SrLaCu4 in P6/mmm, H_i
functional: r2SCAN
binding energy of an extra hydrogen atom to the host lattice: 0.45 eV
excess volume of the cell with one added H atom over the pristine cell: 3.1 Å^3
change in total cell magnetisation on addition of one hydrogen atom: 0.00 Bohr magnetons

Zr2CuGa5 in I4/mmm, H_i
functional: r2SCAN
binding energy of an extra hydrogen atom to the host lattice: -0.62 eV
excess volume of the cell with one added H atom over the pristine cell: 4.6 Å^3
change in total cell magnetisation on addition of one hydrogen atom: 0.00 Bohr magnetons

SrNi3 in R-3m, interstitial H
functional: r2SCAN
binding energy of an extra hydrogen atom to the host lattice: 0.56 eV
excess volume of the cell with one added H atom over the pristine cell: 3.4 Å^3
change in total cell magnetisation on addition of one hydrogen atom: -0.32 Bohr magnetons

Lu3Zr7Pt6 in Amm2, interstitial H
functional: r2SCAN
binding energy of an extra hydrogen atom to the host lattice: 0.90 eV
excess volume of the cell with one added H atom over the pristine cell: 0.7 Å^3
change in total cell magnetisation on addition of one hydrogen atom: 0.00 Bohr magnetons

PrCuAl3 in I4mm, H_i
functional: r2SCAN
remark: 4f moments left out
binding energy of an extra hydrogen atom to the host lattice: -0.21 eV
excess volume of the cell with one added H atom over the pristine cell: 1.9 Å^3
change in total cell magnetisation on addition of one hydrogen atom: 0.00 Bohr magnetons